Computed values

reduced-density amorphous InGaZnO4 (ρ = 5.24 g cm⁻³), In atom (bonded to 5 O at 2.01 to 2.28 Å), no defects, quench #4
functional: LAK on r2SCAN geometries
remark: such values missed their lab check, which had only other elements; a learned potential made the glass; the sign means little, as η is near 1
nuclear quadrupole interaction constant C_Q(¹¹⁵In): -240 MHz